Computed values

We ran AM05 on InAlMn (Imma) (remark: not the ground state; doubtful: it includes the strain energy of another functional's geometry) and found that its energy of mixing from MnAl2 and MnIn2 in the P4/mmm structure is 76.79 meV/atom.